As for Ge in the film (site 5, with 3 Ti, 2 Ge and 1 Si as neighbours) at a contact of amorphous Ti0.33(Si,Ge)0.67 on Si0.5Ge0.5, sample 4 was studied in a tunnelling model on HSE06+SOC, where its log₁₀(ρ_c in Ω·cm²) equals -9.03.
In substituting for Si in plane 3 (site 2, 4 Si neighbors) at the a-Ti0.50Si0.50/Si interface, sample 1 was studied in a tunnelling model on HSE06+SOC, where its log₁₀(ρ_c in Ω·cm²) equals -8.78.